Simulation summary

crystal & space group & theory & formation enthalpy [eV atom⁻¹] \\
\hline
BaAu2VSe4 & I222 & SevenNet-l3i5 (machine-learned potential) & -0.75 \\
orthorhombic In2W3O12 & - & r²SCAN & -2.17 \\
SrCoSeO6 & P312 & r²SCAN & -1.49 \\
CaRhSb2 & R3m & PBEsol & -0.65 \\